{"compound": "hexagonal PdNi5 (10-10)", "space_group": "No. 189", "system": "7.5 Å slab", "method": "PBEsol+SOC", "density of states within about 0.2 eV of the Fermi level [states/eV per atom]": 1.672, "largest spin moment on one atom [μB]": 0.825, "largest orbital moment on one atom, in size [μB]": 0.116}